formula & symmetry & theory & result \\
\hline
C$_{5}$H$_{7}$N$_{3}$O$_{3}$ & P2$_{1}$/c, monoclinic & r2SCAN+rVV10 & average Bader charge of C 0.32 e; average Bader charge of H 0.29 e; average Bader charge of O -0.59 e; average Bader charge of N -0.61 e \\
Pd$_{3}$GeBi$_{2}$ & Cmc2$_{1}$, orthorhombic & r2SCAN & average Bader charge of Pd -0.38 e; average Bader charge of Ge 0.32 e; average Bader charge of Bi 0.41 e \\
Cs$_{2}$CuI$_{3}$ & C2/c, monoclinic & r2SCAN+rVV10 & average Bader charge of Cs 0.81 e; average Bader charge of Cu 0.32 e; average Bader charge of I -0.65 e \\
BaCd2AsP & P3m1 & r2SCAN+rVV10 & average Bader charge of Ba 1.34 e; average Bader charge of Cd 0.52 e; average Bader charge of As -1.15 e; average Bader charge of P -1.22 e \\
Cu$_{2}$Si & Immm, orthorhombic & r2SCAN & average Bader charge of Cu -0.02 e; average Bader charge of Si 0.04 e \\
Ca$_{3}$Zn$_{2}$Sb$_{4}$ & C2/m, monoclinic & r2SCAN+rVV10 & average Bader charge of Ca 1.40 e; average Bader charge of Zn 0.19 e; average Bader charge of Sb -1.15 e \\
Ba4SbAs2 & I-42d & r2SCAN+rVV10 & average Bader charge of Ba 1.26 e; average Bader charge of Sb -1.62 e; average Bader charge of As -1.71 e \\
Cu$_{3}$Sb(PO$_{4}$)$_{4}$ & Pm, monoclinic & r2SCAN & average Bader charge of Cu 1.41 e; average Bader charge of Sb 3.15 e; average Bader charge of P 3.86 e; average Bader charge of O -1.43 e \\